Calculated properties

formula  space group  case  method  remark  result  experimental value
romarchite (SnO)  -  -  LDA (VWN)  -  density of states within about 0.2 eV of the Fermi level 0.032 states/eV per atom  -
W2MoGeSi5  Fmm2  (010) surface, 20.4 Å film  PBE  -  density of states within about 0.2 eV of the Fermi level 0.327 states/eV per atom  -
TaAsCl  R3m  2D slab, thickness 1 layer  LDA  -  density of states within about 0.2 eV of the Fermi level 0.486 states/eV per atom  -
CrP  -  (100)-oriented slab, slab thickness of about 8 Å  PBE  -  density of states within about 0.2 eV of the Fermi level 0.975 states/eV per atom  -
C40 VSi₂  P6₄22  (0001)-oriented surface, 12.6 Å thick layer  PBEsol  -  density of states within about 0.2 eV of the Fermi level 0.637 states/eV per atom; spin polarisation near the Fermi level -4.71 %; largest spin moment on one atom 0.826 μB  -
face-centered cubic Au  -  (110)-oriented surface, 17.3 Å thick layer  PBEsol+D3(BJ)  -  density of states within about 0.2 eV of the Fermi level 0.285 states/eV per atom  -
LaFeGe₃  I4mm  -  PBEsol  -  density of states within about 0.2 eV of the Fermi level 0.494 states/eV per atom  -
Ta2C  R-3m  (11-20) surface, 7.7 Å film  PBEsol  -  density of states within about 0.2 eV of the Fermi level 0.829 states/eV per atom  -
marcasite FeTe₂  Pnnm  (010)-oriented surface, 18.5 Å thick layer  PBEsol  doubtful  density of states within about 0.2 eV of the Fermi level 0.578 states/eV per atom  -
L11 NiCu  -  (101̄0)-oriented surface, 3.6 Å thick layer  PBEsol  -  density of states within about 0.2 eV of the Fermi level 1.280 states/eV per atom; spin polarisation near the Fermi level -65.83 %  -
Ru₂Ni  P3̄m1  (112̄0)-oriented surface, 6.6 Å thick layer  PBE  -  density of states within about 0.2 eV of the Fermi level 1.421 states/eV per atom  -
Zr2CSe  R-3m  (11-20) surface, 5.2 Å film  PBEsol  -  density of states within about 0.2 eV of the Fermi level 0.448 states/eV per atom  -
TiPt₃  -  (111)-oriented slab, slab thickness of about 9 Å  r2SCAN  -  density of states within about 0.2 eV of the Fermi level 0.463 states/eV per atom  -
Ni₃Ga₄  C2/m  (110)-oriented surface, 10.9 Å thick layer  vdW-DF-C09  -  density of states within about 0.2 eV of the Fermi level 0.510 states/eV per atom  -
In2AlPSb2  P3m1  -  PBEsol  -  density of states within about 0.2 eV of the Fermi level 0.062 states/eV per atom; shear modulus (Hill average) 23.07 GPa; Young's modulus (Hill average) 60.11 GPa; elastic constant C11 81.54 GPa; elastic constant C12 35.45 GPa; elastic constant C13 30.84 GPa  -
monoclinic Cr₃Se₄  -  -  PBE  -  density of states within about 0.2 eV of the Fermi level 0.322 states/eV per atom; spin polarisation near the Fermi level 84.67 %; largest spin moment on one atom 3.208 μB  ordered moment 4 μB (for Cr, 4.2 K, Cr I site)
AgCu₂Sn  Pmn2₁  (100)-oriented surface, 8.9 Å thick layer  PBE  -  density of states within about 0.2 eV of the Fermi level 0.286 states/eV per atom  -
TiVO₄  I4̄m2  -  PBE  -  density of states within about 0.2 eV of the Fermi level 0.546 states/eV per atom; spin polarisation near the Fermi level 95.32 %; largest spin moment on one atom 0.793 μB  -
NaBi  P4/mmm  (110) surface, 9.6 Å film  PBE+D3  -  density of states within about 0.2 eV of the Fermi level 0.453 states/eV per atom  -
B19 TiPt  Pmma  -  LDA  -  density of states within about 0.2 eV of the Fermi level 1.024 states/eV per atom; mean Fermi velocity 3.360 10⁵ m/s  -
Heusler TiFe₂Sn  Fm3̄m  (110)-oriented surface, 8.4 Å thick layer  r2SCAN  doubtful  density of states within about 0.2 eV of the Fermi level 0.858 states/eV per atom  -
Cu3Au-type TiZn₃  -  (111)-oriented surface, 8.9 Å thick layer  RPBE  -  density of states within about 0.2 eV of the Fermi level 0.835 states/eV per atom  -
WMo₂  -  (110)-oriented slab, approx. thickness 9 Å, Nb instead of the outermost Mo  PBEsol  -  density of states within about 0.2 eV of the Fermi level 0.781 states/eV per atom  -
CuRu₃  Pm3̄m  (111)-oriented surface, 8.6 Å thick layer  r2SCAN  -  density of states within about 0.2 eV of the Fermi level 0.985 states/eV per atom; spin polarisation near the Fermi level 19.37 %; largest spin moment on one atom 0.836 μB  -